Crystal  Space group  System  Functional  Remark  Result
interface model of monoclinic HfO$_{2}$(001) on a-SiO$_{2}$  -  Hf atom (bonded to 6 O at 2.03 to 2.24 Å and 1 Si at 3.08 Å; 2.1 Å from the defect's centre; 1.0 Å into the monoclinic HfO2 from the interface) at an O vacancy (charge 0; 0.6 Å into the amorphous SiO2 from the interface) in a stack  PBEsol ΔSCF on HSE06 geometries  atoms' shifts narrowly missed their lab check; one small model of the interface; the frozen core made Hf's shifts 21% too large in test molecules  Hf 4f XPS chemical shift from the mean line inside the monoclinic HfO$_{2}$ layer of the defect-free stack 0.30 eV; Hf 4f binding energy shift due to initial-state effects, taking as reference the mean line inside the defect-free monoclinic HfO$_{2}$ layer 0.33 eV; core-hole screening contribution to the Hf 4f binding energy shift, referenced to the average over interior sites of defect-free m-HfO$_{2}$ -0.03 eV
alpha-Al2O3  R-3c  Hf on Al's site next to interstitial H, charge -2, atom: Hf with 1 H at 1.83 Å, 6 O at 2.05 to 2.26 Å and 1 Al at 2.56 Å, part of the defect  r²SCAN ΔSCF  such values missed their lab check, which had only other elements; the frozen core may make Hf's shifts 10 to 20% too large  Hf 4f core-level shift with respect to Hf_Al in the +1 charge state -4.22 eV; initial-state Hf 4f binding-energy shift with respect to the Hf_Al defect with charge +1 -3.72 eV; final-state component of the Hf 4f CLS (vs. Hf_Al with q = +1) -0.50 eV
(010)-oriented monoclinic HfO$_{2}$ between (110)-oriented molybdenum electrodes with an additional 5.6 oxygen atoms per square nanometre  -  Hf atom (bonded to 7 O at 1.98 to 2.31 Å; bonded to the added O; 2.7 Å into the monoclinic HfO2(010) from the electrode's outer plane) at interstitial O (1.5 Å outside the electrode's outer plane) in a stack  r²SCAN ΔSCF  atoms' shifts narrowly missed their lab check; one small model of the interface; the shift's zero is unsure by a few tenths of an eV; the frozen core made Hf's shifts 21% too large in test molecules  Hf 4f BE shift (zero at the mean line of defect-free monoclinic HfO$_{2}$(010), 3–5.5 Å from the metal) -0.70 eV
orthorhombic-phase (100) Hf$_{0.5}$Zr$_{0.5}$O$_{2}$ on top of a-SiO$_{2}$  -  Hf atom (bonded to 6 O at 1.92 to 2.71 Å and 1 Si at 2.60 Å; 2.2 Å from the defect's centre; 1.2 Å into the orthorhombic Hf0.5Zr0.5O2 from the interface) at an O vacancy (charge -2; 0.4 Å into the orthorhombic Hf0.5Zr0.5O2 from the interface) in a stack  HSE06 ΔSCF  atoms' shifts narrowly missed their lab check; one small model of the interface; the alloy is an ordered stand-in; the frozen core made Hf's shifts 21% too large in test molecules  Hf 4f binding-energy shift relative to the defect-free orthorhombic Hf$_{0.5}$Zr$_{0.5}$O$_{2}$ mean line -1.79 eV
TaN(001)/m-HfO$_{2}$(001)/TaN(001) stack  -  Hf atom (bonded to 5 O at 1.98 to 2.68 Å and 1 N at 2.10 Å; 2.6 Å from the defect's centre; 2.5 Å into the monoclinic HfO2(001) from the electrode's outer plane) at an O vacancy (1.9 Å into the monoclinic HfO2(001) from the electrode's outer plane) in a stack  LAK ΔSCF on r²SCAN geometries  atoms' shifts narrowly missed their lab check; one small model of the interface; the stack has a lower, rebuilt form; atoms move off their sites; without the defect, a final state screened by an electron from the metal, up to 1 eV under the poorly screened one; the frozen core made Hf's shifts 21% too large in test molecules  ΔE$_{B}$(Hf 4f) relative to the same atom in the defect-free system -0.47 eV
a-HfO$_{2}$/ML-MoS$_{2}$  -  Hf atom (bonded to 7 O at 2.01 to 2.73 Å; 2.5 Å from the defect's centre; 5.3 Å into the amorphous HfO2 from the interface) at an O vacancy (charge +2; 5.1 Å into the amorphous HfO2 from the interface) in a stack  HSE06 ΔSCF on HSE06+D3(BJ) geometries  atoms' shifts narrowly missed their lab check; one small model of the interface; includes a wider rearrangement of the stack; the frozen core made Hf's shifts 21% too large in test molecules  ΔE$_{B}$(Hf 4f) relative to the same atom in the defect-free system 0.66 eV
metal–insulator–metal stack of o-Hf$_{0.5}$Zr$_{0.5}$O$_{2}$ with W(001) as both electrodes  -  Hf atom (bonded to 5 O at 2.10 to 2.23 Å, 1 F at 2.17 Å and 1 W at 3.74 Å; bonded to the added F; 2.6 Å into the orthorhombic Hf0.5Zr0.5O2 from the electrode's outer plane that the polarization points towards) at F on O's site (2.1 Å into the orthorhombic Hf0.5Zr0.5O2 from the electrode's outer plane that the polarization points towards) in a stack  LAK ΔSCF on r²SCAN geometries  atoms' shifts narrowly missed their lab check; one small model of the interface; without the defect, a final state screened by an electron from the metal, up to 1 eV under the poorly screened one; a final state screened by an electron from the metal, up to 1 eV under the poorly screened one; the frozen core made Hf's shifts 21% too large in test molecules  ΔE$_{B}$(Hf 4f) relative to the same atom in the defect-free system 0.12 eV
amorphous HfO$_{2}$ film on amorphous In$_{2}$O$_{3}$  -  Hf atom (bonded to 5 O at 1.90 to 2.17 Å; 3.1 Å from the defect's centre; 2.3 Å into the amorphous HfO2 from the interface) at an O vacancy with 2 La in place of 2 Hf beside it (charge 0; 1.6 Å into the amorphous HfO2 from the interface) in a stack  r²SCAN ΔSCF on HSE06 geometries  atoms' shifts narrowly missed their lab check; one small model of the interface; includes a wider rearrangement of the stack; the frozen core made Hf's shifts 21% too large in test molecules  ΔBE(Hf 4f) vs. the interior mean of defect-free amorphous HfO$_{2}$ -0.24 eV
β-trisilicon tetranitride  P6$_{3}$/m  Hf on the Si site next to P on the Si site (Hf$_{Si}$–P$_{Si}$), charge +1, atom: Hf with 5 N at 1.98 to 2.78 Å, part of the defect  HSE06 ΔSCF on r²SCAN geometries  such values missed their lab check, which had only other elements; the frozen core may make Hf's shifts 10 to 20% too large  Hf 4f core-level shift with respect to Hf_Si in the 0 charge state 0.67 eV
monoclinic hafnium(IV) oxide  -  La on the Hf site next to an O vacancy (La$_{Hf}$–V$_{O}$), charge -1, on the O site with 3 Hf at 2.04 to 2.14 Å, atom: Hf with 6 O at 2.08 to 2.34 Å, 2.0 Å from the defect  r²SCAN ΔSCF  such values missed their lab check, which had only other elements; the frozen core may make Hf's shifts 10 to 20% too large  Hf 4f BE shift vs. pristine crystal -0.86 eV; initial-state component of the hafnium 4f XPS chemical shift, referenced to the defect-free host -0.38 eV; screening contribution to the Hf 4f binding-energy shift with respect to the pristine crystal -0.48 eV
a-HfO$_{2}$/ML-WS$_{2}$  -  Hf atom (bonded to 5 O at 1.93 to 2.12 Å; 2.5 Å from the defect's centre; 2.0 Å into the amorphous HfO2 from the interface) at an O vacancy (charge +2; 2.1 Å into the amorphous HfO2 from the interface) in a stack  r²SCAN ΔSCF on HSE06+D3(BJ) geometries  atoms' shifts narrowly missed their lab check; one small model of the interface; includes a wider rearrangement of the stack; the frozen core made Hf's shifts 21% too large in test molecules  ΔE$_{B}$(Hf 4f) relative to the same atom in the defect-free system 0.45 eV
amorphous HfO$_{2}$ film on amorphous InGaZn$_{4}$O$_{7}$  -  Hf atom (bonded to 6 O at 1.91 to 2.41 Å; 4.2 Å from the defect's centre; 4.1 Å into the amorphous HfO2 from the interface) at an O vacancy with added H (charge +3; 5.1 Å into the amorphous HfO2 from the interface) in a stack  r²SCAN ΔSCF on HSE06 geometries  atoms' shifts narrowly missed their lab check; one small model of the interface; includes a wider rearrangement of the stack; atoms move off their sites; the passivant doesn't stay bonded at the defect; the defect has rebonded away from its first site; the frozen core made Hf's shifts 21% too large in test molecules  ΔBE(Hf 4f) vs. the interior mean of defect-free amorphous HfO$_{2}$ 0.38 eV